Computed values

According to r²SCAN, 1T-Ta$_{2}$CS$_{2}$ [P$\bar{3}$m1, trigonal] has an energy of formation of -1.06 eV/atom.
According to PBE, LiScCuZn [F$\bar{4}$3m, cubic] has an energy of formation of -0.17 eV/atom.
According to r2SCAN+rVV10, BiBr$_{3}$ [R$\bar{3}$c, rhombohedral] has a calculated band gap of 2.06 eV.
According to r2SCAN+rVV10, Cs$_{2}$KBiCl$_{6}$ [R$\bar{3}$, rhombohedral] has a lowest optical vibration of 17 cm⁻¹ and a top vibration frequency of 271 cm⁻¹.
At the r²SCAN level, CuSbF$_{6}$ [R$\bar{3}$, rhombohedral] shows a volume of 14.9 Å³/atom.
According to r²SCAN, K$_{2}$AuH$_{3}$ [C2/c, monoclinic] has an energy of formation of -0.27 eV/atom.
At the r²SCAN level, NaCl-type CuCl shows a net moment of 0.00 μB/atom.
According to PBEsol, Reuss's bound at 300 K, KBaOs$_{4}$P$_{4}$ [Cmmm, orthorhombic] has a Reuss bulk modulus at 300 K by PBEsol of 70 GPa.